First-principles data

formula, symmetry, functional, result, experiment
AlLiPdSi, F-43m, "r2SCAN, from the optical spectrum", intraband plasma frequency 4.54 eV, -
K2NNbO2, Cmc21, r2SCAN+rVV10, theoretical VBM–CBM gap 3.4 eV, -
Li5Mg2N3, R3m, r2SCAN, density ρ 2.01 g/cm^3; energy relative to competing phases 31 meV atom⁻¹; E_coh per atom 3.18 eV per atom, -
Lu2PdRh, Fm-3m, r2SCAN, atomic volume 19 Å³/atom, -
K3NbO4, Pmn21, r2SCAN, atomic volume 22 Å³/atom, -
Ba3H2I3F, P4/nmm, r2SCAN+rVV10, mean refractive index change per unit pressure 22.52 10⁻³ per GPa; highest photoelastic stress coefficient 9.8 per TPa; highest AO figure of merit for longitudinal acoustic waves 30 10⁻¹⁵ s³/kg; maximum Brillouin figure of merit n⁷p²/(ρv) 268.6 10⁻⁹ m² s/kg, -
Pb2TeO5, C2/c, r2SCAN+rVV10, density ρ 8.87 g/cm^3; energy relative to competing phases -31 meV atom⁻¹; E_coh per atom 4.19 eV per atom, "density 8.806 g/cm³ (ottoite, calculated from X-ray cell)"
La2O4Zn, I4/mmm, HSE06, theoretical smallest direct gap 2.99 eV, -
rock-salt TiN, Fm-3m, linear response in PBEsol, electron-phonon coupling constant λ 0.66, -
AlMg2Tl, Fm-3m, r2SCAN, E_form 0.1 eV per atom, -
LiSbO3, C2/m, HSE06, theoretical VBM–CBM gap 4.7 eV, -
AcBO3, P21/m, HSE06, theoretical smallest direct gap 6.40 eV, -